First-principles data

1. HfCuSi<sub>2</sub> in P4/nmm: r2SCAN mean atomic volume 15.1 A^3/atom
2. Mg<sub>2</sub>PbSnS<sub>4</sub> in Pmm2, lattice parameters set to Mg<sub>2</sub>PbSnSe<sub>4</sub> values: HSE06 mean NN distance 2.672 Å, average of the 6 shortest interatomic distances from the S site 2.926 Å